LAK on r2SCAN geometries predicts that a Ga atom (bonded to 4 O at 1.83 to 1.88 Å) (the 3rd highest in coupling of 5 such) in a-InGaZnO (In:Ga:Zn = 2:3:1) (pristine, quenched model 3) (remark: such values missed their lab check; a learned potential made the glass) has a ⁷¹Ga C_Q of 14.1 MHz.
r2SCAN with semicore states predicts that a Ga atom (bonded to 4 O at 1.84 to 1.92 Å) in amorphous gallium zinc oxide with an atomic Ga:Zn ratio of 1:2 (pristine, quenched model 7) (remark: such values missed their lab check; a learned potential made the glass) has a ⁷¹Ga C_Q of 15.2 MHz.
HSE06 on r2SCAN geometries gives a Ga atom (bonded to 5 O and 1 H; to 5 O without the defect; 2.15 Å from the defect) at an O vacancy holding two H (charge +2; as one H on metal and a hydroxyl; the missing O was bonded to 1 Ga and 3 Zn; nearest metals Zn at 1.8 Å, Zn at 1.9 Å, Ga at 2.2 Å, Zn at 2.9 Å and Ga at 3.3 Å) in a-InGaZnO (In:Ga:Zn = 1:3:2) (remark: such values missed their lab check; a learned potential made the glass) a ⁷¹Ga C_Q of 32.1 MHz.
LAK on r2SCAN geometries gives a Ga atom (bonded to 4 O; 3.20 Å from the defect) at an O vacancy (charge +2; the missing O was bonded to 2 Ga and 1 Zn; nearest metals Zn at 2.6 Å, Zn at 3.0 Å, Ga at 3.1 Å, Ga at 3.2 Å and Ga at 3.6 Å) in amorphous gallium zinc oxide with an atomic Ga:Zn ratio of 2:1 (remark: such values missed their lab check; a learned potential made the glass) a ⁷¹Ga C_Q of 15.0 MHz.
r²SCAN gives a Ga atom (bonded to 4 O; 3.35 Å from the defect) at an O vacancy with one H 2.1 Å away (charge -1; as H on metal; the missing O was bonded to 3 Ga; the metals nearest to the vacant site are Ga at 1.7 Å, In at 1.7 Å, Ga at 2.7 Å, Ga at 3.3 Å and Ga at 3.4 Å) in amorphous indium gallium oxide with an atomic In:Ga ratio of 1:1 (remark: such values missed their lab check; a learned potential made the glass; metals trap two of the electrons, and in HSE06 such forms are almost never as stable as charge +1; includes a lasting rearrangement of the glass) a ⁷¹Ga C_Q of 22.5 MHz and an asymmetry parameter of the nuclear quadrupole interaction of 0.64.
r²SCAN gives a Ga atom (bonded to 4 O; 3.39 Å from the defect) at an O vacancy holding one H (charge +1; as H on metal; the missing O was bonded to 3 Ga; nearest metals Ga at 1.7 Å, Ga at 2.3 Å, Ga at 2.5 Å, Ga at 2.9 Å and Ga at 3.3 Å) in amorphous gallium zinc oxide with an atomic Ga:Zn ratio of 5:1 (remark: such values missed their lab check; a learned potential made the glass; the sign means little, as η is near 1) a ⁷¹Ga C_Q of -11.3 MHz and an asymmetry parameter of the nuclear quadrupole interaction of 0.95.
r²SCAN gives a Ga atom (bonded to 4 O; 3.54 Å from the defect) at interstitial H (charge -1; as H on metal; nearest metals In at 1.8 Å, Zn at 2.1 Å, Ga at 2.7 Å, Zn at 3.1 Å and Ga at 3.5 Å) in a-InGaZnO (In:Ga:Zn = 3:2:1) (remark: such values missed their lab check; a learned potential made the glass; usually not the lowest form at this charge) a ⁷¹Ga C_Q of 19.9 MHz and an asymmetry parameter of the nuclear quadrupole interaction of 0.35.
r²SCAN gives a Ga atom (bonded to 4 O; 3.84 Å from the defect) at an O vacancy holding one H (charge +1; as H on metal; the missing O was bonded to 1 Ga and 3 Zn; nearest metals Zn at 2.0 Å, Zn at 2.0 Å, Ga at 2.1 Å, Zn at 2.1 Å and Ga at 3.2 Å) in amorphous gallium zinc oxide with an atomic Ga:Zn ratio of 1:1 (remark: such values missed their lab check; a learned potential made the glass) a ⁷¹Ga C_Q of -13.7 MHz and an asymmetry parameter of the nuclear quadrupole interaction of 0.69.
HSE06 on r2SCAN geometries predicts that a Ga atom (bonded to 5 O; 3.46 Å from the defect) at interstitial H (charge -1; as H on metal; nearest metals Ga at 1.5 Å, Ga at 2.7 Å, Ga at 2.8 Å, Ga at 2.9 Å and Ga at 3.1 Å) in amorphous In-Ga oxide (In:Ga = 1:5) (remark: such values missed their lab check; a learned potential made the glass; usually not the lowest form at this charge) has a ⁷¹Ga C_Q of -19.0 MHz.
r2SCAN with semicore states predicts that a Ga atom (bonded to 4 O at 1.79 to 1.94 Å) in a-InGaZnO (In:Ga:Zn = 5:1:3) (pristine, quenched model 5) (remark: such values missed their lab check; a learned potential made the glass; the sign means little, as η is near 1) has a ⁷¹Ga C_Q of -22.2 MHz.
LAK on r2SCAN geometries gives a Ga atom (bonded to 4 O; 3.84 Å from the defect) at interstitial H (charge +1; as a hydroxyl; nearest metals Zn at 2.4 Å, Ga at 2.5 Å, In at 2.7 Å, Zn at 2.8 Å and Zn at 2.9 Å) in a-InGaZnO (In:Ga:Zn = 1:2:1) (remark: such values missed their lab check; a learned potential made the glass) a ⁷¹Ga C_Q of 19.2 MHz.
LAK on r2SCAN geometries predicts that a Ga atom (bonded to 4 O at 1.82 to 1.87 Å) in amorphous In-Ga oxide (In:Ga = 1:2) (defect-free, quenched sample 6) (remark: such values missed their lab check; a learned potential made the glass) has a ⁷¹Ga C_Q of -19.2 MHz.
LAK on r2SCAN geometries predicts that a Ga atom (bonded to 5 O; 3.48 Å from the defect) at interstitial H (charge +1; as a hydroxyl; nearest metals Ga at 2.3 Å, Ga at 2.4 Å, Ga at 2.7 Å, Ga at 3.0 Å and Ga at 3.0 Å) in a-InGaZnO (In:Ga:Zn = 1:4:1) (remark: such values missed their lab check; a learned potential made the glass) has a ⁷¹Ga C_Q of -10.7 MHz.
r²SCAN gives a Ga atom (bonded to 4 O; 3.61 Å from the defect) at an O vacancy holding one H (charge +1; as H on metal; the missing O was bonded to 4 Zn; nearest metals Zn at 1.9 Å, Zn at 2.0 Å, Zn at 2.0 Å, Zn at 2.4 Å and Zn at 3.1 Å) in amorphous Ga-Zn oxide (Ga:Zn = 1:5) (remark: such values missed their lab check; a learned potential made the glass) a ⁷¹Ga C_Q of -13.3 MHz and an asymmetry parameter of the nuclear quadrupole interaction of 0.11.
r²SCAN predicts that a Ga atom (bonded to 4 O; 3.04 Å from the defect) at an O vacancy holding one H (charge +1; as H on metal; the missing O was bonded to 1 Ga and 3 Zn; nearest metals Zn at 1.6 Å, Ga at 2.3 Å, Zn at 2.5 Å, Ga at 3.0 Å and Zn at 3.2 Å) in a-InGaZnO (In:Ga:Zn = 1:3:6) (remark: such values missed their lab check; a learned potential made the glass) has a ⁷¹Ga C_Q of -15.2 MHz and an asymmetry parameter of the nuclear quadrupole interaction of 0.78.
HSE06 on r2SCAN geometries gives a Ga atom (bonded to 4 O; 3.12 Å from the defect) at an O vacancy (charge +2; the missing O was bonded to 2 Ga and 2 Zn; nearest metals Ga at 1.7 Å, Zn at 2.1 Å, Ga at 2.5 Å, Zn at 2.7 Å and Ga at 3.1 Å) in low-density amorphous InGaZnO4 (4.75 g/cm³) (remark: such values missed their lab check; a learned potential made the glass; includes a lasting rearrangement of the glass; the sign means little, as η is near 1) a ⁷¹Ga C_Q of -9.0 MHz.
r2SCAN with semicore states gives a Ga atom (bonded to 4 O at 1.82 to 1.89 Å) (the highest in coupling of 4 such) in Ga2O3 in the amorphous state (pristine, quenched model 8) (remark: such values missed their lab check; a learned potential made the glass) a ⁷¹Ga C_Q of 20.4 MHz.
LAK on r2SCAN geometries gives a Ga atom (bonded to 4 O; 3.73 Å from the defect) at interstitial H (charge +1; as a hydroxyl; nearest metals In at 2.5 Å, Ga at 2.6 Å, In at 2.7 Å, In at 2.7 Å and In at 2.7 Å) in a-InGaZnO (In:Ga:Zn = 3:1:1) (remark: such values missed their lab check; a learned potential made the glass) a ⁷¹Ga C_Q of 12.9 MHz.
LAK on r2SCAN geometries gives a Ga atom (bonded to 4 O; to 5 O without the defect; 2.88 Å from the defect) at an O vacancy holding two H (charge +2; as one H on metal and a hydroxyl; the missing O was bonded to 3 In and 1 Zn; nearest metals Zn at 1.9 Å, In at 2.1 Å, In at 2.2 Å, Ga at 3.7 Å and In at 3.8 Å) in amorphous In-Ga-Zn oxide (In:Ga:Zn = 2:1:2) (remark: such values missed their lab check; a learned potential made the glass) a ⁷¹Ga C_Q of 22.2 MHz.
r²SCAN predicts that a Ga atom (neighbours O at 1.82, 1.91 and 1.95 Å; H at 1.57 Å; nearest metal Zn at 2.97 Å; 1.57 Å from the defect) at an O vacancy with one H 2.7 Å away (charge -1; as H on metal; the missing O was bonded to 1 In, 1 Ga and 1 Zn; the metals nearest to the vacant site are Zn at 1.8 Å, In at 1.8 Å, In at 2.8 Å, In at 2.9 Å and Ga at 3.1 Å) in amorphous In-Ga-Zn oxide (In:Ga:Zn = 4:2:3) (remark: such values missed their lab check; a learned potential made the glass; metals trap two of the electrons, and in HSE06 such forms are almost never as stable as charge +1) has a ⁷¹Ga C_Q of -24.5 MHz and an asymmetry parameter of the nuclear quadrupole interaction of 0.80.
HSE06 on r2SCAN geometries predicts that a Ga atom (bonded to 4 O; 3.45 Å from the defect) at an O vacancy (charge 0; the missing O was bonded to 1 In and 2 Zn; nearest metals Zn at 1.7 Å, Zn at 1.8 Å, In at 1.8 Å, In at 3.2 Å and Ga at 3.5 Å) in a-InGaZnO (In:Ga:Zn = 3:1:2) (remark: such values missed their lab check; a learned potential made the glass) has a ⁷¹Ga C_Q of 20.1 MHz.
r²SCAN gives a Ga atom (bonded to 5 O; 3.35 Å from the defect) at an O vacancy with one H 2.6 Å away (charge -1; as H on metal; the missing O was bonded to 3 In; the metals nearest to the vacant site are In at 1.7 Å, In at 1.8 Å, In at 2.3 Å, In at 3.1 Å and Ga at 3.4 Å) in a-InGaZnO (In:Ga:Zn = 2:1:1) (remark: such values missed their lab check; a learned potential made the glass; it may ionize in a larger cell; metals trap two of the electrons, and in HSE06 such forms are almost never as stable as charge +1; the sign means little, as η is near 1) a ⁷¹Ga C_Q of 17.3 MHz and an asymmetry parameter of the nuclear quadrupole interaction of 0.92.
LAK on r2SCAN geometries predicts that a Ga atom (bonded to 5 O; 3.55 Å from the defect) at an O vacancy holding two H (charge 0; as two H on metals; the missing O was bonded to 2 In and 1 Ga; nearest metals Ga at 1.9 Å, In at 2.0 Å, In at 2.1 Å, In at 3.4 Å and In at 3.8 Å) in amorphous indium gallium oxide with an atomic In:Ga ratio of 2:1 (remark: such values missed their lab check; a learned potential made the glass; the structure isn't a minimum in HSE06; includes a lasting rearrangement of the glass) has a ⁷¹Ga C_Q of -9.2 MHz.
r²SCAN gives a Ga atom (bonded to 4 O; to 5 O without the defect; 2.35 Å from the defect) at an O vacancy (charge 0; the missing O was bonded to 2 In and 2 Ga; nearest metals Ga at 1.7 Å, In at 2.3 Å, Ga at 2.4 Å, In at 2.5 Å and Ga at 3.5 Å) in amorphous In-Ga oxide (In:Ga = 3:1) (remark: such values missed their lab check; a learned potential made the glass; the structure isn't a minimum in HSE06; it may ionize in a larger cell) a ⁷¹Ga C_Q of 15.9 MHz and an asymmetry parameter of the nuclear quadrupole interaction of 0.60.